{"formula": "hydroxylated α-Al2O3 (0001) facet with bridge-bonded OH at a surface concentration of 15.3/nm²", "case": "surface O atom (bonded to H and 2 Al, and to Al of the adsorbate; donating an H bond to O; 0.2 Å above the adsorbate-free surface's top heavy atom) beside the adsorbed product of the step O-SiMe3* + Al2Me6 → O-Al2Me5* + SiMe4 (earlier: SiMe3(NMe2) binds at O-H and loses NMe2 as HNMe2), coverage = 0.73/nm2", "xc": "r2SCAN ΔSCF on r2SCAN+rVV10 geometries", "remark": "its lab check passed, but had no case like this; the product may have lower forms", "O 1s XPS peak position on a binding-energy scale zeroed at the adsorbate-free surface's vacuum level and calibrated with one measured line [eV]": 536.20, "O 1s CLS relative to the substrate component [eV]": 1.96, "initial-state O 1s chemical shift referenced to the substrate signal [eV]": 1.48, "O 1s final-state shift vs. the substrate line [eV]": 0.48}
{"formula": "bilayer WS2 (0° twist, sliding from AbA BcB to AbA CaC)", "case": "+1% equibiaxial strain, bottom-up stacking notation, uppercase anions", "xc": "DFT-LDA", "remark": "not checked against measurements", "2D elastic stiffness constant C11 of the monolayer [N/m]": 147.0, "2D elastic stiffness constant C12 of the monolayer [N/m]": 30.3}
{"formula": "monoclinic ZrO2", "sg": "P21/c", "case": "Si on Zr's site, with the pure elements as reservoirs", "xc": "r2SCAN with HSE06 band edges", "remark": "not checked against measurements", "formation energy with the Fermi level at midgap [eV]": 4.65, "most stable charge state with the Fermi level at midgap [e]": 0.00}
{"formula": "methylated a-SiO2 (SiOCH model) with 2.8 Si-CH3 and 1.4 OH per nm²", "case": "reaction iPrOH → OiPr* + H* (by O-H scission, opening one of the surface's Si-O bonds; iPrOH = isopropanol), A = 1.45 nm², P = 10 Pa", "xc": "transition-state theory on HSE06-D3(BJ)//r2SCAN+rVV10", "remark": "r2SCAN+rVV10 missed its lab check on sticking probabilities; one patch of a glass that a learned potential made; the product can fall back, so it assumes a further step that takes 1 s; the slab may have a lower form; with estimated vibrations", "log10 of net reaction events per site per second at 150 °C, disregarding competing reactions": -13.0, "log10 of net reaction events per site per second at 250 °C, disregarding competing reactions": -13.3, "log10 of net reaction events per site per second at 350 °C, disregarding competing reactions": -13.4, "log10 of net reaction events per site per second at 450 °C, disregarding competing reactions": -13.6}
{"formula": "Zn(C2H5)F* dissociation into ZnF* and C2H5* on Ru(0001)", "xc": "RPBE//rev-vdW-DF2", "remark": "the saddle is mainly another motion than the bond's breaking", "ETS − EIS, with the adsorbed reactant as initial state [eV]": 0.39, "transition-state energy relative to the gas-phase reactant [eV]": -0.10}
{"formula": "IGZO", "sg": "P2/m, No. 10", "case": "native O interstitial, ordered-cation model, N↑ − N↓ equivalent to 1 μB at q = -1 and 0 μB at q = -2", "xc": "DD-r2SCAN", "remark": "one charge is never the lowest (negative U); such barriers missed their lab check, and real ones can be far lower", "classical thermal barrier for electron capture from the 1D configuration-coordinate model, starting charge state -1 [eV]": 0.06, "Marcus barrier for electron capture in charge state -1 [eV]": 0.03}
{"formula": "gaseous B(OiPr)2⁻", "case": "singlet, anion of: diisopropoxoboron", "xc": "ωB97X-D3(BJ)", "ZPE [eV]": 5.427}
{"formula": "gas-phase dissociation GeH3(vinyl)⁺ → GeH3 + C2H3⁺", "xc": "ωB97M-V//ωB97X-D3(BJ)", "remark": "not checked against measurements", "dissociation energy at 0 K [eV]": 2.53}
{"formula": "the gas-phase reaction CoCp(CO) + HOSiH2OSiH2OH → CoH(OSiH2OSiH2OH)Cp(CO)", "case": "second reactant: a molecular model of a pair of neighbouring silanols; surface modeled: silica", "xc": "ωB97X-D3(BJ)", "entropy of activation at 298 K and 1 bar (singlet pathway, from separated reactants) [J/(mol K)]": -217.7, "zero-point energy correction to the activation enthalpy from separated reactants (singlet pathway) [kJ mol⁻¹]": -1.8}
{"formula": "clean Si(001)-(2×1)", "case": "reaction SiH3Cl(g) → SiH2Cl* + H* (dissociative adsorption) at the two atoms of one dimer (bare Si and bare Si), 2.36 nm² simulation cell", "xc": "r2SCAN+rVV10", "remark": "this method missed its lab check on barriers", "forward reaction barrier from the adsorbed state [eV]": 0.09, "ETS relative to separated reactants [eV]": -0.39, "barrier for the reverse reaction [eV]": 1.96}
{"formula": "solid Hf(hmds)2Cl2", "case": "molecular crystal, space group P212121, 4 formula units per primitive cell, hypothetical packing copied from the Ti analogue", "xc": "rev-vdW-DF2", "remark": "the real compound may be bridged, and far less volatile", "D_calc [g cm⁻³]": 1.549, "shortest lattice parameter [Å]": 12.562, "intermediate unit cell dimension [Å]": 13.250, "largest of the lattice parameters a, b and c [Å]": 14.690}
{"formula": "interstitial H in amorphous In-Ga-Zn oxide (In:Ga:Zn = 1:4:1)", "case": "174-atom sample no. 8", "xc": "r2SCAN + transition-state theory", "remark": "a learned potential made the glass; not checked against measurements", "ratio of proton to deuteron diffusion coefficients at 100 °C": 2.7, "ratio of proton to deuteron diffusion coefficients at 200 °C": 2.2, "ratio of proton to deuteron diffusion coefficients at 300 °C": 1.9, "ratio of proton to deuteron diffusion coefficients at 400 °C": 1.8}
{"formula": "substitutional chlorine impurity (Cl_O) in amorphous In-Ga-Zn-O of composition In:Ga:Zn = 1:1:4", "case": "in place of an O atom that was bonded to Zn at 1.91 and 1.92 Å and In at 2.08 Å, Fermi level at the bottom of the conduction band, with 1/2 Cl2 and 1/2 O2 as references", "xc": "HSE06 (relaxed in HSE06)", "remark": "a learned potential made the glass; not checked against measurements; one site in one model", "formation energy at charge +1 [eV]": 0.89}
{"formula": "gaseous SiF3(OAc)", "case": "name: (acetato)trifluorosilane", "xc": "ωB97M-V//ωB97X-D3(BJ)", "r_rms of the extra electron's orbital in the relaxed anion [Å]": 1.6}
{"formula": "SiO2 on Si0.5Ge0.5(001) strained to Si", "case": "Si dangling bond (backed by two Si and one Ge, a model of the Pb1 centre) near the interface, 1.0 Å into the Si0.5Ge0.5 from interface 1", "xc": "r2SCAN meta-GGA", "remark": "one site in one model; the same calculation in HSE06 failed its lab check on Si and SiC", "E(0/-1) − EV, with EV of Si0.5Ge0.5 [eV]": 0.31}
{"formula": "a-Si3N4 surface bearing 4.3 NH2 groups and 4.3 NH groups per nm²", "case": "bis(ethylcyclopentadienyl)ruthenium adsorbed on a full inhibitor layer of acetylacetone (enol) (bound by Hacac + NH2* → C5H7O2* + NH3; 3.4 per nm²), less one molecule per cell,, A = 1.16 nm², P = 10 Pa", "xc": "transition-state theory on r2SCAN+rVV10", "remark": "not checked against measurements; one patch of a glass that a learned potential made; the slab has a lower form; with estimated vibrations", "log10 of the equilibrium site occupancy (fraction of sites) by the intact molecule at 250 °C, neglecting reactions": -7.1}